DFT results

Within ωB97M-V//r²SCAN+rVV10, the ligand transfer F* + Zn(CH3)2 → CH3* + ZnF(CH3), which hands CH3 to a top Al atom (originally bonded to 4 F and 2 O) on amorphous AlOF (1.39 nm² cell) (remark: not checked against measurements; one site of one small amorphous model; the starting site has a lower form) is found to have an energy of the most strongly bound state found (relative to the separated reactants) of -1.00 eV and a reaction energy (from the most strongly bound state found to the separated products) of 2.14 eV.
Within rev-vdW-DF2//r²SCAN+rVV10, the ligand transfer F* + TiBr4 → Br* + TiFBr3, which hands Br to a top Zr atom (originally bonded to 6 F) on β-ZrF4 (100) surface (surface area of 1.54 nm² per cell) (remark: not checked against measurements) is found to have an energy of the most strongly bound state found (relative to the separated reactants) of -0.56 eV and a reaction energy (from the most strongly bound state found to the separated products) of 0.66 eV.
Within r²SCAN+rVV10, the ligand transfer F* + SnCl4 → Cl* + SnFCl3, which hands Cl to a top Ga atom (originally bonded to 3 F and 2 O) on fluorinated β-Ga2O3(010), with 11.6 F per nm² (1.37 nm² cell) (remark: not checked against measurements; the surface is metastable, as it has a lower form) is found to have an energy of the most strongly bound state found (relative to the separated reactants) of -1.93 eV and a reaction energy (from the most strongly bound state found to the separated products) of 1.87 eV.
Within r²SCAN+rVV10, the ligand transfer F* + SiBr4 → Br* + SiFBr3, which hands Br to a top Mg atom (originally bonded to 5 F) on MgF2(110) (1.58 nm² cell) (remark: not checked against measurements) is found to have an energy of the most strongly bound state found (relative to the separated reactants) of -1.17 eV.
The ligand transfer F* + AlCl(CH3)2 → CH3* + AlFCl(CH3), which hands CH3 to a top Zn atom (originally bonded to 5 F) on (110) facet of ZnF2 (surface area of 1.65 nm² per cell) was studied in rev-vdW-DF2//r²SCAN+rVV10 (remark: not checked against measurements), where its energy of the most strongly bound state found (relative to the separated reactants) equals -2.34 eV and its reaction energy (from the most strongly bound state found to the separated products) equals 2.47 eV.
Within HSE06-D3(BJ)//r²SCAN+rVV10, the ligand transfer F* + BCl3 → Cl* + BFCl2, which hands Cl to a top Al atom (originally bonded to 6 F) on 6-coordinate surface site on α-AlF3(01-12) (surface area of 1.92 nm² per cell) (remark: not checked against measurements) is found to have an energy of the most strongly bound state found (relative to the separated reactants) of -1.35 eV and a reaction energy (from the most strongly bound state found to the separated products) of 1.06 eV.
Within ωB97M-V//r²SCAN+rVV10, the ligand transfer F* + SnCl2 → Cl* + SnFCl, which hands Cl to a top Zn atom (originally bonded to 4 F and 1 O) on surface-fluorinated wurtzite ZnO(10-10), θ(F) = 11.9 nm⁻² (surface area of 1.34 nm² per cell) (remark: not checked against measurements; the surface is metastable, as it has a lower form) is found to have an energy of the most strongly bound state found (relative to the separated reactants) of -2.07 eV and a reaction energy (from the most strongly bound state found to the separated products) of 1.74 eV.
Within rev-vdW-DF2//r²SCAN+rVV10, the ligand transfer F* + MoO2Cl2 → Cl* + MoO2FCl, which hands Cl to a top La atom (originally bonded to 9 F) on (0001) facet of LaF3 (surface area of 1.33 nm² per cell) (remark: not checked against measurements) is found to have an energy of the most strongly bound state found (relative to the separated reactants) of -1.18 eV.